Simulation summary

According to PBEsol, CaIn2TiO6 (R3, no. 146) (at 9 GPa) has a lowest ω_opt(Γ) (< 0 if imaginary) of 132.3 cm⁻¹, a mean electronic dielectric constant ε_∞ of 4.990, a directionally averaged long-wavelength refractive index of 2.234 and a birefringence Δn (n_e − n_o) of -0.100.
At the PET-OMat-S (machine-learned potential) level, Y2PdAg (P4/mmm, no. 123) (-2% biaxial strain in the (110) plane) shows a lowest ω_opt(Γ) (< 0 if imaginary) of 72.91 cm⁻¹.
At the PBEsol level, Zn2Sn2S3Se (Cm, no. 8) shows a lowest ω_opt(Γ) (< 0 if imaginary) of 32.17 cm⁻¹, a mean electronic dielectric constant ε_∞ of 8.936 and a directionally averaged long-wavelength refractive index of 2.989.
At the LDA level, lead monoselenide (PbSe) (P4/nmm, no. 129) shows a lowest ω_opt(Γ) (< 0 if imaginary) of 47.93 cm⁻¹.